| Formula | Case | Functional | Remark | Defect concentration at which κ_latt(300 K) is 10% below its defect-free value [per cm³] | Defect concentration at which κ_latt(300 K) is 50% below its defect-free value [per cm³] |
|---|---|---|---|---|---|
| 4H-silicon carbide | substitutional La impurity at the C site, 4H stacking, hexagonal C position, Q = -1, La relaxed off-centre, free-carrier scattering not included, orientation-averaged | HSE06 (partly with r²SCAN force constants) + T-matrix and Boltzmann transport | the same calculation in r2SCAN missed its lab check on dopants that give free carriers; the defect's scattering is probably a little low; from a small supercell, whose images affect the defect strongly | 8.9e+17 | 2e+19 |